At the r2SCAN level, an O atom (bonded to 2 In and 1 Ga; 3.06 Å from the defect) at an O vacancy (charge +2; the missing O was bonded to 3 Ga; nearest metals Ga at 2.0 Å, Ga at 2.2 Å, Ga at 2.3 Å, Ga at 3.2 Å and In at 3.5 Å) in amorphous InGaO_x (In/Ga = 1/1) (remark: not checked against measurements; a learned potential made the glass; without the cell's charged background, about 0.2 eV higher per unit of positive charge; with the core hole its sign may differ) shows an O 1s XPS binding energy shift (initial-state approximation) referenced to the mean of all O sites in the defect-free film of -0.27 eV and an initial-state contribution to the O 1s binding energy shift, referenced to the same atom with no defect present of 0.10 eV.

At the r2SCAN level, an O atom (bonded to 3 Ga; 3.64 Å from the defect) at interstitial H (charge +1; as a hydroxyl; nearest metals Ga at 2.4 Å, Ga at 2.5 Å, Ga at 2.5 Å, Ga at 2.6 Å and Ga at 3.0 Å) in amorphous Ga2O3 (remark: not checked against measurements; a learned potential made the glass; without the cell's charged background, about 0.2 eV higher per unit of positive charge; with the core hole its sign may differ) shows an O 1s XPS binding energy shift (initial-state approximation) referenced to the mean of all O sites in the defect-free film of -0.16 eV and an initial-state contribution to the O 1s binding energy shift, referenced to the same atom with no defect present of 0.18 eV.

According to r2SCAN, an O atom (bonded to 3 In; 2.69 Å from the defect) at an O vacancy holding one H (charge +1; as H on metal; the missing O was bonded to 4 In; nearest metals In at 2.2 Å, In at 2.3 Å, In at 2.3 Å, In at 2.6 Å and In at 3.9 Å) in amorphous In$_2$O$_3$ (remark: not checked against measurements; a learned potential made the glass; without the cell's charged background, about 0.2 eV higher per unit of positive charge; with the core hole its sign may differ) has an O 1s XPS binding energy shift (initial-state approximation) referenced to the mean of all O sites in the defect-free film of 0.00 eV and an initial-state contribution to the O 1s binding energy shift, referenced to the same atom with no defect present of 0.35 eV.

At the r2SCAN level, an O atom (bonded to 2 Ga and 1 Zn; 2.89 Å from the defect) at an O vacancy (charge +2; the missing O was bonded to 3 Ga; nearest metals Ga at 2.1 Å, Ga at 2.1 Å, Ga at 2.6 Å, Ga at 2.8 Å and Zn at 2.9 Å) in amorphous Ga-Zn oxide (Ga:Zn = 2:1) (remark: not checked against measurements; a learned potential made the glass; without the cell's charged background, about 0.2 eV higher per unit of positive charge; with the core hole its sign may differ) shows an O 1s XPS binding energy shift (initial-state approximation) referenced to the mean of all O sites in the defect-free film of -0.24 eV and an initial-state contribution to the O 1s binding energy shift, referenced to the same atom with no defect present of 0.06 eV.

According to r2SCAN, an O atom (bonded to 3 Ga; 2.77 Å from the defect) (the higher in shift of 2 such) at an O vacancy with one H 2.9 Å away (charge -1; as H on metal; the missing O was bonded to 4 Ga; the metals nearest to the vacant site are Ga at 1.4 Å, Ga at 1.5 Å, Ga at 2.4 Å, Ga at 3.5 Å and Ga at 3.8 Å) in amorphous InGaO_x (In/Ga = 1/5) (remark: not checked against measurements; a learned potential made the glass; metals trap two of the electrons, and in HSE06 such forms are almost never as stable as charge +1; without the cell's charged background, about 0.2 eV higher per unit of positive charge; with the core hole its sign may differ) has an O 1s XPS binding energy shift (initial-state approximation) referenced to the mean of all O sites in the defect-free film of 0.56 eV and an initial-state contribution to the O 1s binding energy shift, referenced to the same atom with no defect present of -0.22 eV.

According to r2SCAN, an O atom (bonded to 1 In, 2 Ga and 1 Zn; to 3 In and 1 Ga without the defect; 1.86 Å from the defect) at an O vacancy with one H 3.4 Å away (charge -1; as H on metal; the missing O was bonded to 3 In and 1 Ga; the metals nearest to the vacant site are Ga at 1.5 Å, Zn at 1.9 Å, Ga at 2.2 Å, Zn at 3.2 Å and Ga at 3.3 Å) in amorphous InGaZnO$_4$ (remark: not checked against measurements; a learned potential made the glass; metals trap two of the electrons, and in HSE06 such forms are almost never as stable as charge +1; without the cell's charged background, about 0.2 eV higher per unit of positive charge; with the core hole its sign may differ) has an O 1s XPS binding energy shift (initial-state approximation) referenced to the mean of all O sites in the defect-free film of 0.48 eV and an initial-state contribution to the O 1s binding energy shift, referenced to the same atom with no defect present of 0.29 eV.

According to r2SCAN, an O atom (bonded to 4 In; 3.59 Å from the defect) at interstitial H (charge -1; as H on metal; nearest metals Zn at 1.7 Å, In at 2.1 Å, In at 2.2 Å, In at 3.0 Å and In at 3.0 Å) in amorphous InZnO_x (In/Zn = 2/1) (remark: not checked against measurements; a learned potential made the glass; usually not the lowest form at this charge; without the cell's charged background, about 0.2 eV higher per unit of positive charge; with the core hole its sign may differ) has an O 1s XPS binding energy shift (initial-state approximation) referenced to the mean of all O sites in the defect-free film of -0.23 eV and an initial-state contribution to the O 1s binding energy shift, referenced to the same atom with no defect present of -0.04 eV.

At the r2SCAN level, an O atom (bonded to 1 In, 1 Ga and 2 Zn; 3.30 Å from the defect) at an O vacancy with one H 2.5 Å away (charge -1; as H on metal; the missing O was bonded to 2 In, 1 Ga and 1 Zn; the metals nearest to the vacant site are In at 1.8 Å, In at 1.9 Å, In at 2.7 Å, In at 3.3 Å and Ga at 3.6 Å) in amorphous mixed oxide of indium, gallium and zinc in the atomic proportions 5:1:3 (remark: not checked against measurements; a learned potential made the glass; it may ionize in a larger cell; metals trap two of the electrons, and in HSE06 such forms are almost never as stable as charge +1; without the cell's charged background, about 0.2 eV higher per unit of positive charge; with the core hole its sign may differ) shows an O 1s XPS binding energy shift (initial-state approximation) referenced to the mean of all O sites in the defect-free film of 0.21 eV and an initial-state contribution to the O 1s binding energy shift, referenced to the same atom with no defect present of -0.05 eV.

According to r2SCAN, an O atom (bonded to 4 Zn; 3.21 Å from the defect) at an O vacancy (charge 0; the missing O was bonded to 1 In and 3 Zn; nearest metals Zn at 1.7 Å, In at 1.8 Å, Zn at 2.1 Å, Zn at 2.2 Å and Zn at 3.2 Å) in amorphous InZnO_x (In/Zn = 1/5) (remark: not checked against measurements; a learned potential made the glass; includes a lasting rearrangement of the glass; with the core hole its sign may differ) has an O 1s XPS binding energy shift (initial-state approximation) referenced to the mean of all O sites in the defect-free film of 0.14 eV and an initial-state contribution to the O 1s binding energy shift, referenced to the same atom with no defect present of 0.10 eV.

At the r2SCAN level, an O atom (bonded to 1 In and 2 Ga; to 2 In and 2 Ga without the defect; 3.01 Å from the defect) at an O vacancy holding one H (charge -1; as H on metal; the missing O was bonded to 3 In; nearest metals In at 1.8 Å, In at 2.3 Å, In at 2.5 Å, Zn at 2.9 Å and Ga at 3.0 Å) in amorphous In-Ga-Zn oxide (In:Ga:Zn = 2:3:1) (remark: not checked against measurements; a learned potential made the glass; metals trap two of the electrons, and in HSE06 such forms are almost never as stable as charge +1; without the cell's charged background, about 0.2 eV higher per unit of positive charge; with the core hole its sign may differ) shows an O 1s XPS binding energy shift (initial-state approximation) referenced to the mean of all O sites in the defect-free film of 0.41 eV and an initial-state contribution to the O 1s binding energy shift, referenced to the same atom with no defect present of -0.18 eV.

According to r2SCAN, an O atom (bonded to 3 In and 2 Zn; 3.55 Å from the defect) at interstitial H (charge +1; as a hydroxyl; nearest metals Ga at 2.6 Å, In at 2.6 Å, In at 2.8 Å, In at 3.0 Å and In at 3.3 Å) in amorphous mixed oxide of indium, gallium and zinc in the atomic proportions 4:1:1 (remark: not checked against measurements; a learned potential made the glass; the structure isn't a minimum in HSE06; includes a lasting rearrangement of the glass; without the cell's charged background, about 0.2 eV higher per unit of positive charge; with the core hole its sign may differ) has an O 1s XPS binding energy shift (initial-state approximation) referenced to the mean of all O sites in the defect-free film of 0.10 eV and an initial-state contribution to the O 1s binding energy shift, referenced to the same atom with no defect present of 0.15 eV.

At the r2SCAN level, an O atom (bonded to 2 Ga and 1 Zn; 3.48 Å from the defect) at interstitial H (charge +1; as a hydroxyl; nearest metals Ga at 2.3 Å, Ga at 2.6 Å, In at 2.7 Å, Zn at 3.0 Å and Ga at 3.2 Å) in amorphous mixed oxide of indium, gallium and zinc in the atomic proportions 1:4:1 (remark: not checked against measurements; a learned potential made the glass; without the cell's charged background, about 0.2 eV higher per unit of positive charge; with the core hole its sign may differ) shows an O 1s XPS binding energy shift (initial-state approximation) referenced to the mean of all O sites in the defect-free film of -0.34 eV and an initial-state contribution to the O 1s binding energy shift, referenced to the same atom with no defect present of 0.04 eV.

At the r2SCAN level, an O atom (bonded to 3 In; 3.77 Å from the defect) at an O vacancy (charge 0; the missing O was bonded to 3 In and 1 Ga; nearest metals In at 2.0 Å, In at 2.1 Å, In at 2.1 Å, Ga at 2.3 Å and Ga at 4.0 Å) in amorphous InGaO_x (In/Ga = 2/1) (remark: not checked against measurements; a learned potential made the glass; it may ionize in a larger cell; with the core hole its sign may differ) shows an O 1s XPS binding energy shift (initial-state approximation) referenced to the mean of all O sites in the defect-free film of -0.72 eV and an initial-state contribution to the O 1s binding energy shift, referenced to the same atom with no defect present of 0.02 eV.

According to r2SCAN, an O atom (bonded to 3 Ga; 2.82 Å from the defect) at an O vacancy holding one H (charge +1; as H on metal; the missing O was bonded to 2 Ga and 1 Zn; nearest metals Ga at 1.7 Å, Zn at 2.0 Å, Ga at 2.9 Å, Zn at 3.1 Å and Ga at 3.4 Å) in amorphous GaZnO_x (Ga/Zn = 1/5) (remark: not checked against measurements; a learned potential made the glass; without the cell's charged background, about 0.2 eV higher per unit of positive charge; with the core hole its sign may differ) has an O 1s XPS binding energy shift (initial-state approximation) referenced to the mean of all O sites in the defect-free film of 0.78 eV and an initial-state contribution to the O 1s binding energy shift, referenced to the same atom with no defect present of 0.44 eV.

At the r2SCAN level, an O atom (bonded to 2 In and 2 Zn; 2.72 Å from the defect) at interstitial H (charge -1; as H on metal; nearest metals In at 1.9 Å, Zn at 2.0 Å, In at 2.2 Å, In at 3.2 Å and In at 3.2 Å) in amorphous InZnO_x (In/Zn = 1/2) (remark: not checked against measurements; a learned potential made the glass; usually not the lowest form at this charge; without the cell's charged background, about 0.2 eV higher per unit of positive charge; with the core hole its sign may differ) shows an O 1s XPS binding energy shift (initial-state approximation) referenced to the mean of all O sites in the defect-free film of -0.34 eV and an initial-state contribution to the O 1s binding energy shift, referenced to the same atom with no defect present of -0.18 eV.

At the r2SCAN level, an O atom (bonded to 1 In and 3 Zn; 3.25 Å from the defect) at an O vacancy holding one H (charge +1; as H on metal; the missing O was bonded to 4 Zn; nearest metals Zn at 1.9 Å, Zn at 2.0 Å, Zn at 2.0 Å, Zn at 3.0 Å and Zn at 3.5 Å) in amorphous InZnO_x (In/Zn = 1/3) (remark: not checked against measurements; a learned potential made the glass; without the cell's charged background, about 0.2 eV higher per unit of positive charge; with the core hole its sign may differ) shows an O 1s XPS binding energy shift (initial-state approximation) referenced to the mean of all O sites in the defect-free film of 0.01 eV and an initial-state contribution to the O 1s binding energy shift, referenced to the same atom with no defect present of 0.07 eV.

According to r2SCAN, an O atom (bonded to 1 In, 1 Ga and 1 Zn; 2.98 Å from the defect) at interstitial H (charge -1; as H on metal; nearest metals Ga at 1.6 Å, In at 2.2 Å, Zn at 2.6 Å, Zn at 2.7 Å and Ga at 3.6 Å) in amorphous mixed oxide of indium, gallium and zinc in the atomic proportions 1:1:2 (remark: not checked against measurements; a learned potential made the glass; usually not the lowest form at this charge; includes a lasting rearrangement of the glass; without the cell's charged background, about 0.2 eV higher per unit of positive charge; with the core hole its sign may differ) has an O 1s XPS binding energy shift (initial-state approximation) referenced to the mean of all O sites in the defect-free film of 0.03 eV and an initial-state contribution to the O 1s binding energy shift, referenced to the same atom with no defect present of 0.12 eV.

At the r2SCAN level, an O atom (bonded to 1 Ga and 2 Zn; 3.36 Å from the defect) at an O vacancy holding one H (charge +1; as H on metal; the missing O was bonded to 2 Ga and 1 Zn; nearest metals Ga at 1.8 Å, Zn at 2.1 Å, Ga at 2.8 Å, Zn at 2.9 Å and Ga at 3.2 Å) in amorphous GaZnO_x (Ga/Zn = 1/1) (remark: not checked against measurements; a learned potential made the glass; without the cell's charged background, about 0.2 eV higher per unit of positive charge; with the core hole its sign may differ) shows an O 1s XPS binding energy shift (initial-state approximation) referenced to the mean of all O sites in the defect-free film of -0.65 eV and an initial-state contribution to the O 1s binding energy shift, referenced to the same atom with no defect present of 0.09 eV.

At the r2SCAN level, an O atom (bonded to 1 In and 2 Ga; 2.46 Å from the defect) at an O vacancy holding one H (charge +1; as H on metal; the missing O was bonded to 3 Ga; nearest metals Ga at 1.6 Å, Ga at 2.8 Å, Ga at 2.9 Å, In at 3.1 Å and Ga at 3.5 Å) in amorphous InGaO_x (In/Ga = 1/2) (remark: not checked against measurements; a learned potential made the glass; without the cell's charged background, about 0.2 eV higher per unit of positive charge; with the core hole its sign may differ) shows an O 1s XPS binding energy shift (initial-state approximation) referenced to the mean of all O sites in the defect-free film of -0.05 eV and an initial-state contribution to the O 1s binding energy shift, referenced to the same atom with no defect present of 0.42 eV.

According to r2SCAN, an O atom (bonded to 1 In and 3 Zn; 3.11 Å from the defect) at interstitial H (charge -1; as H on metal; nearest metals Zn at 1.6 Å, Ga at 2.2 Å, Ga at 2.6 Å, Ga at 3.0 Å and Zn at 3.1 Å) in amorphous mixed oxide of indium, gallium and zinc in the atomic proportions 1:1:4 (remark: not checked against measurements; a learned potential made the glass; usually not the lowest form at this charge; includes a lasting rearrangement of the glass; without the cell's charged background, about 0.2 eV higher per unit of positive charge; with the core hole its sign may differ) has an O 1s XPS binding energy shift (initial-state approximation) referenced to the mean of all O sites in the defect-free film of 0.22 eV and an initial-state contribution to the O 1s binding energy shift, referenced to the same atom with no defect present of -0.12 eV.

According to r2SCAN, an O atom (bonded to 1 In and 3 Zn; 2.67 Å from the defect) at an O vacancy (charge +2; the missing O was bonded to 2 In and 1 Zn; nearest metals Zn at 2.2 Å, In at 2.3 Å, In at 2.4 Å, Zn at 2.7 Å and In at 3.0 Å) in amorphous In-Ga-Zn oxide (In:Ga:Zn = 3:1:2) (remark: not checked against measurements; a learned potential made the glass; includes a lasting rearrangement of the glass; without the cell's charged background, about 0.2 eV higher per unit of positive charge; with the core hole its sign may differ) has an O 1s XPS binding energy shift (initial-state approximation) referenced to the mean of all O sites in the defect-free film of 0.23 eV and an initial-state contribution to the O 1s binding energy shift, referenced to the same atom with no defect present of 0.32 eV.

According to r2SCAN, an O atom (neighbours Zn at 1.90 Å (which has 4 O), Zn at 1.99 Å (5 O), In at 2.03 Å (4 O); 3.15 Å from the defect) at an O vacancy holding one H (charge +1; as H on metal; the missing O was bonded to 1 In and 2 Zn; nearest metals Zn at 1.8 Å, Zn at 1.9 Å, In at 2.4 Å, In at 3.4 Å and Zn at 3.5 Å) in amorphous InZnO_x (In/Zn = 1/1) (remark: not checked against measurements; a learned potential made the glass; without the cell's charged background, about 0.2 eV higher per unit of positive charge; with the core hole its sign may differ) has an O 1s XPS binding energy shift (initial-state approximation) referenced to the mean of all O sites in the defect-free film of -0.10 eV and an initial-state contribution to the O 1s binding energy shift, referenced to the same atom with no defect present of 0.25 eV.

At the r2SCAN level, an O atom (bonded to 3 In; 2.11 Å from the defect) at interstitial H (charge +1; as a hydroxyl; nearest metals In at 2.5 Å, In at 2.6 Å, In at 2.7 Å, In at 2.8 Å and In at 3.2 Å) in amorphous In-Zn oxide (In:Zn = 5:1) (remark: not checked against measurements; a learned potential made the glass; without the cell's charged background, about 0.2 eV higher per unit of positive charge; with the core hole its sign may differ) shows an O 1s XPS binding energy shift (initial-state approximation) referenced to the mean of all O sites in the defect-free film of 0.00 eV and an initial-state contribution to the O 1s binding energy shift, referenced to the same atom with no defect present of 0.20 eV.

At the r2SCAN level, an O atom (bonded to 1 Ga and 3 Zn; 3.33 Å from the defect) at interstitial H (charge -1; as a hydroxyl; nearest metals Ga at 2.5 Å, Zn at 2.7 Å, Ga at 2.8 Å, Zn at 2.9 Å and In at 2.9 Å) in amorphous In-Ga-Zn oxide (In:Ga:Zn = 1:3:6) (remark: not checked against measurements; a learned potential made the glass; metals trap two of the electrons, and in HSE06 such forms are almost never as stable as charge +1; includes a lasting rearrangement of the glass; without the cell's charged background, about 0.2 eV higher per unit of positive charge; with the core hole its sign may differ) shows an O 1s XPS binding energy shift (initial-state approximation) referenced to the mean of all O sites in the defect-free film of -0.45 eV and an initial-state contribution to the O 1s binding energy shift, referenced to the same atom with no defect present of -0.90 eV.